Task: estimate the r2SCAN+rVV10 result for Al4CoNb2 (space group Cm) ((001)-layered antiferromagnetic order).
Answer: magnetic moment per atom 0.0 Bohr magnetons per atom

Q: What does PBEsol+SOC give for CoGaNb6 (space group Pm-3)?
A: The magnetic moment per atom is 0.1 Bohr magnetons per atom.

Task: estimate the PBEsol+SOC result for U3O8 (uranium(V,VI) oxide) (space group Cmmm) (ε_biax = +2.25% in the (010) plane, all other strains zero) (remark: doubtful).
Answer: magnetic moment per atom 0.1 Bohr magnetons per atom

Task: estimate the DFT (r2SCAN) result for Ca2CoZn2 (space group Immm) (cell parameters taken from Ca2PdZn2).
Answer: magnetic moment per atom 0.2 Bohr magnetons per atom

Q: What does hybrid DFT (HSE06) give for MnPd2Pt (space group P4/mmm)?
A: The magnetic moment per atom is 1.3 Bohr magnetons per atom.

Task: estimate the DFT (LDA) result for infinite-layer CaFeO2 (space group P4/mmm).
Answer: magnetic moment per atom 0.8 Bohr magnetons per atom

Q: What does DFT-PBEsol give for Co9Cr2FeN3 (space group P-3m1)?
A: The magnetic moment per atom is 1.4 Bohr magnetons per atom.

Task: estimate the DFT (LDA) result for C2MnY (space group Cmcm) (all spins aligned parallel).
Answer: magnetic moment per atom 0.4 Bohr magnetons per atom

Q: What does WC give for AlFeGe (space group I4mm)?
A: The magnetic moment per atom is 0.3 Bohr magnetons per atom.

Task: estimate the DFT (r2SCAN) result for BaMoO8V2 (space group P-3m1).
Answer: magnetic moment per atom 0.2 Bohr magnetons per atom

Task: estimate the hybrid DFT (HSE06) result for Br12OsSe2 (space group C2/m).
Answer: magnetic moment per atom 0.1 Bohr magnetons per atom

Task: estimate the DFT (r2SCAN) result for CoCrF6 (space group R-3).
Answer: magnetic moment per atom 0.1 Bohr magnetons per atom